| compound | symmetry | case | functional | result |
|---|---|---|---|---|
| B2 cobalt monosilicide | - | Nb dopant on a Co site, dopant: Nb, 25% | r2SCAN-L | DOS within ~0.4 eV of EF 0.481 states/eV per atom; degree of spin polarisation around EF -6.80 % |
| rock-salt indium(III) phosphide | Fm-3m | Ta dopant on an In site, 1 in every 16 substituted | HSE | DOS within ~0.4 eV of EF 0.264 states/eV per atom |